Task: estimate the r2SCAN+rVV10 result for K3CoO4 in I-42m.
Answer: net magnetic moment μ 0.00 Bohr magnetons per atom

Q: What does r2SCAN give for intermetallic Zr2Co3Ga in R-3m, rhombohedral?
A: The net magnetic moment μ is 0.00 Bohr magnetons per atom.

Task: estimate the r2SCAN result for lithium aluminum chromium nitride (Li3AlCrN4) in P-42m, tetragonal.
Answer: net magnetic moment μ 0.00 Bohr magnetons per atom

Task: estimate the r2SCAN result for thallium silver lead fluoride (TlAgPb2F6) in P3m1, trigonal.
Answer: net magnetic moment μ 0.00 Bohr magnetons per atom

Q: What does r2SCAN give for rubidium lithium technetium oxide (Rb2LiTc2O8) in C2, monoclinic?
A: The net magnetic moment μ is 0.00 Bohr magnetons per atom.

Task: estimate the r2SCAN+rVV10 result for Cu2TeSe in P21.
Answer: net magnetic moment μ 0.00 Bohr magnetons per atom

Task: estimate the r2SCAN+U result for Cs2FeCl6 in Fm-3m.
Answer: net magnetic moment μ 0.44 Bohr magnetons per atom

Q: What does r2SCAN give for Ho3Mg3CuAu2H3 in P-62m, hexagonal (remark: 4f moments left out)?
A: The net magnetic moment μ is 0.00 Bohr magnetons per atom.

Task: estimate the r2SCANh result for PbLaO2Cl in P4/nmm, tetragonal.
Answer: net magnetic moment μ 0.00 Bohr magnetons per atom

Q: What does r2SCAN+rVV10 give for sodium copper manganese oxide (NaCuMn2O6) in P63/mcm, hexagonal (remark: the magnetic order is undecided)?
A: The net magnetic moment μ is 0.00 Bohr magnetons per atom.

Q: What does PBEsol give for titanium iron germanide (Ti4FeGe3) in I4/mcm, tetragonal?
A: The net magnetic moment μ is 0.00 Bohr magnetons per atom.

Q: What does r2SCAN+rVV10 give for Co2TeSeBr2 in Pmm2?
A: The net magnetic moment μ is 0.00 Bohr magnetons per atom.

Task: estimate the r2SCAN+U result for LiCo2CrO4 in P1.
Answer: net magnetic moment μ 0.75 Bohr magnetons per atom

Q: What does r2SCAN+D4 give for AuS2I in Pnnm?
A: The net magnetic moment μ is 0.00 Bohr magnetons per atom.

Q: What does r2SCAN give for hafnium iron nickel silicide (Hf3Fe2Ni2Si4) in Imm2, orthorhombic?
A: The net magnetic moment μ is 0.00 Bohr magnetons per atom.

Q: What does PBE give for mercury vanadium oxide (HgV2O6) in I41, tetragonal?
A: The net magnetic moment μ is 0.00 Bohr magnetons per atom.

Task: estimate the PBE result for cerium titanium silicide (Ce2Ti3Si4) in P21/c, monoclinic.
Answer: net magnetic moment μ 0.00 Bohr magnetons per atom

Task: estimate the r2SCAN result for A15 Nb3Au.
Answer: net magnetic moment μ 0.17 Bohr magnetons per atom

Q: What does PBEsol give for barium cadmium silicide (BaCdSi) in P-6m2, hexagonal?
A: The net magnetic moment μ is 0.00 Bohr magnetons per atom.

Task: estimate the HSE06 result for Sr(NO2)2 in P-1, triclinic.
Answer: net magnetic moment μ 0.00 Bohr magnetons per atom

Q: What does PBE give for CuS2 in Pa-3?
A: The net magnetic moment μ is 0.00 Bohr magnetons per atom.

Task: estimate the r2SCAN result for BaNi2Ge2O8 in P-1, triclinic (remark: the magnetic order is undecided).
Answer: net magnetic moment μ 0.00 Bohr magnetons per atom

Q: What does r2SCAN+U give for actinium nickel chromium oxide (Ac2NiCrO6) in C2/m, monoclinic?
A: The net magnetic moment μ is 0.40 Bohr magnetons per atom.

Q: What does PBE give for A15 Zr3Sn in Pm-3n?
A: The net magnetic moment μ is 0.00 Bohr magnetons per atom.

Task: estimate the PBE result for sodium chromium sulfide (NaCrS2) in R3m, rhombohedral.
Answer: net magnetic moment μ 0.00 Bohr magnetons per atom

Task: estimate the r2SCAN+rVV10 result for cadmium arsenide (Cd3As2) in P42/nmc, tetragonal.
Answer: net magnetic moment μ 0.00 Bohr magnetons per atom

Q: What does r2SCAN+rVV10 give for rubidium aluminum vanadium oxide (Rb3AlV2O8) in P-3m1, trigonal?
A: The net magnetic moment μ is 0.00 Bohr magnetons per atom.

Task: estimate the r2SCAN+rVV10 result for As2Se2S in P21/m, monoclinic.
Answer: net magnetic moment μ 0.00 Bohr magnetons per atom

Q: What does r2SCAN give for barium rhodium niobium oxide (Ba2RhNbO6) in P4/mmm, tetragonal?
A: The net magnetic moment μ is 0.00 Bohr magnetons per atom.

Task: estimate the r2SCAN+D4 result for GePH6Cl in R3m, rhombohedral.
Answer: net magnetic moment μ 0.00 Bohr magnetons per atom

Task: estimate the r2SCAN+rVV10 result for gadolinium telluride (Gd2Te3) in R-3, rhombohedral.
Answer: net magnetic moment μ 1.40 Bohr magnetons per atom

Q: What does PBE give for intermetallic Sc2Pt3Sn3 in P63/mcm, hexagonal?
A: The net magnetic moment μ is 0.00 Bohr magnetons per atom.